DFT results

Q: What does rev-vdW-DF2 give for an ordered monolayer of the phosphonic acid C12H27O3P (R-PO(OH)2 → RPO3* + H2, R = dodecyl) on adsorbate-free W(110) surface (Γ = 4.04 molecules nm⁻², 2/cell) (remark: this kind of calculation missed its lab check; such changes were mostly too negative)?
A: The coating-induced work function change is -1.71 eV.

Task: estimate the r2SCAN+rVV10 on rev-vdW-DF2 geometries result for an ordered monolayer of the carboxylic acid C19H38O2 (R-COOH → RCOO* + ½ H2, R = octadecyl) on bare Cu(100) (5.26 molecules per nm², 2 per cell) (remark: this kind of calculation missed its lab check; such changes were mostly too negative).
Answer: coating-induced work function change -0.83 eV

Q: What does r2SCAN+rVV10 on rev-vdW-DF2 geometries give for an ordered monolayer of the alcohol C18H38O (R-OH → RO* + H*, R = octadecyl, H* on a surface anion) on TiO2(101) (anatase, clean surface) (Γ = 5.17 molecules nm⁻², 2/cell) (remark: this kind of calculation missed its lab check; such changes were mostly too negative; protons moved, so the layer isn't quite the equation's product)?
A: The change in work function after coating, taken as the vacuum-level step with band bending neglected is -1.74 eV.

Task: estimate the r2SCAN+rVV10 on rev-vdW-DF2 geometries result for an ordered monolayer of the aminosilane C14H16F17NSi (O-H* + R-SiMe2(NMe2) → O-SiMe2R* + HNMe2, R = 1H,1H,2H,2H-perfluorodecyl) on silanol-terminated alpha-quartz SiO2(0001) (9.7 OH nm⁻², all geminal) (Γ = 2.44 molecules nm⁻², 2/cell) (remark: this kind of calculation missed its lab check; such changes were mostly too negative).
Answer: change in work function after coating, taken as the vacuum-level step with band bending neglected -0.14 eV

Q: What does BEEF-vdW on rev-vdW-DF2 geometries give for an ordered monolayer of the phosphonic acid C11H23O3P (R-PO(OH)2 → RPO3H* + H*, R = undec-10-enyl, H* on a surface anion) on α-Al2O3 (surface orientation (0001), no adsorbates) (Γ = 5.11 molecules nm⁻², 1/cell) (remark: this kind of calculation missed its lab check; such changes were mostly too negative; protons moved, so the layer isn't quite the equation's product; includes a rearrangement of the surface)?
A: The change in work function after coating, taken as the vacuum-level step with band bending neglected is 0.39 eV.

Q: What does optB88-vdW on rev-vdW-DF2 geometries give for an ordered monolayer of the carboxylic acid C12H24O2 (R-COOH → RCOO* + ½ H2, R = undecyl) on adsorbate-free Mo(110) surface (Γ = 4.77 molecules nm⁻², 1/cell) (remark: this kind of calculation missed its lab check; such changes were mostly too negative; noisy by about 0.05 eV; a carboxylate has bent over, and binds through its carbon too)?
A: The coating-induced work function change is -0.75 eV.

Task: estimate the BEEF-vdW on rev-vdW-DF2 geometries result for an ordered monolayer of the alkene C14H25F3 (Si-H* + R-CH=CH2 → Si-CH2CH2R*, R = 12,12,12-trifluorododecyl) on H-terminated Si(111) (one H per surface Si atom) (Γ = 3.91 molecules nm⁻², 2/cell) (remark: this kind of calculation missed its lab check; such changes were mostly too negative).
Answer: change in work function after coating, taken as the vacuum-level step with band bending neglected 0.38 eV

Task: estimate the optB88-vdW on rev-vdW-DF2 geometries result for an ordered monolayer of the amine C8H19N (R-NH2 → RNH2*, R = octyl) on HfO2(001) (monoclinic, clean surface) (Γ = 2.53 molecules nm⁻², 2/cell) (remark: this kind of calculation missed its lab check; such changes were mostly too negative; includes a rearrangement of the surface).
Answer: change in work function after coating, taken as the vacuum-level step with band bending neglected -1.81 eV

Task: estimate the r2SCAN+rVV10 on rev-vdW-DF2 geometries result for an ordered monolayer of the thiol C10H5F17S (R-SH → RS* + ½ H2, R = 1H,1H,2H,2H-perfluorodecyl) on adsorbate-free Ta(110) surface (Γ = 2.61 molecules nm⁻², 1/cell) (remark: this kind of calculation missed its lab check; such changes were mostly too negative).
Answer: coating-induced work function change -0.88 eV

Task: estimate the rev-vdW-DF2 result for an ordered monolayer of the carboxylic acid C13H26O2 (R-COOH → RCOO* + ½ H2, R = dodecyl) on adsorbate-free Co(0001) surface (Γ = 3.81 molecules nm⁻², 1/cell) (remark: this kind of calculation missed its lab check; such changes were mostly too negative).
Answer: coating-induced work function change -1.41 eV

Task: estimate the optB88-vdW on rev-vdW-DF2 geometries result for an ordered monolayer of the thiol C12H26S (R-SH → RS* + ½ H2, R = dodecyl) on adsorbate-free Pt(111) surface (Γ = 4.28 molecules nm⁻², 2/cell) (remark: this kind of calculation missed its lab check; such changes were mostly too negative; noisy by about 0.05 eV).
Answer: coating-induced work function change -2.17 eV

Q: What does BEEF-vdW on rev-vdW-DF2 geometries give for an ordered monolayer of the phosphonic acid C6H7O3P (R-PO(OH)2 → RPO3H* + ½ H2, R = phenyl) on clean TiN(100) surface (Γ = 4.48 molecules nm⁻², 2/cell) (remark: this kind of calculation missed its lab check; such changes were mostly too negative)?
A: The coating-induced work function change is 0.21 eV.

Q: What does rev-vdW-DF2 give for an ordered monolayer of the thiol C4H10S (R-SH → RS* + ½ H2, R = butyl) on bare Rh(111) (5.36 molecules per nm², 1 per cell) (remark: this kind of calculation missed its lab check; such changes were mostly too negative)?
A: The coating-induced work function change is -1.98 eV.

Task: estimate the r2SCAN+rVV10 on rev-vdW-DF2 geometries result for an ordered monolayer of the thiol C12H26S (R-SH → RS* + H*, R = dodecyl, H* on a surface anion) on clean AlN(10-10) surface (Γ = 4.32 molecules nm⁻², 2/cell) (remark: this kind of calculation missed its lab check; such changes were mostly too negative).
Answer: change in work function after coating, taken as the vacuum-level step with band bending neglected -0.37 eV

Q: What does optB88-vdW on rev-vdW-DF2 geometries give for an ordered monolayer of the thiol C8H18S (R-SH → RS* + H*, R = octyl, H* on a surface anion) on bare wurtzite ZnO(10-10) (Γ = 3.98 molecules nm⁻², 2/cell) (remark: this kind of calculation missed its lab check; such changes were mostly too negative)?
A: The change in work function after coating, taken as the vacuum-level step with band bending neglected is -0.77 eV.

Q: What does BEEF-vdW on rev-vdW-DF2 geometries give for an ordered monolayer of the phosphonic acid C10H6F17O3P (R-PO(OH)2 → RPO3H* + H*, R = 1H,1H,2H,2H-perfluorodecyl, H* on a surface anion) on bare Cu2O(111) (3.23 molecules per nm², 1 per cell) (remark: this kind of calculation missed its lab check; such changes were mostly too negative; a non-stoichiometric surface may be more stable; includes a rearrangement of the surface)?
A: The change in work function after coating, taken as the vacuum-level step with band bending neglected is 0.42 eV.